compound	symmetry	case	theory	remark	result
cubic boron nitride	-	(V$_{\mathrm{B}}$–C$_{\mathrm{B}}$) defect complex, ground-state configuration in each charge state	DD-r2SCAN	not checked against measurements	relaxation volume (charge -1, Fermi level at the valence band top) 0.4 Å³; relaxation volume (charge -1, Fermi level at the conduction band bottom) -0.2 Å³; slope of the formation energy with tensile biaxial strain in the (001) plane (charge -1, Fermi level at the valence band top, minimum over orientations) -59 meV/%; slope of the formation energy with tensile biaxial strain in the (001) plane (charge -1, Fermi level at the valence band top, maximum over orientations) 6 meV/%; slope of the formation energy with tensile strain under uniaxial stress along [110] (charge -1, Fermi level at the valence band top, minimum over orientations) -40 meV/%; slope of the formation energy with tensile strain under uniaxial stress along [110] (charge -1, Fermi level at the valence band top, maximum over orientations) 36 meV/%
monoclinic indium gallium zinc oxide (InGaZnO$_4$)	P2/m	(Sn$_{\mathrm{Ga}}$–N$_{\mathrm{O}}$) defect complex, ordered-cation model, ground-state structure for each q	r2SCAN meta-GGA	not checked against measurements	relaxation volume (charge 0) 9.3 Å³; slope of the formation energy with tensile biaxial strain in the (001) plane (charge 0) -35 meV/%; slope of the formation energy with tensile strain under uniaxial stress along [100] (charge 0) -3 meV/%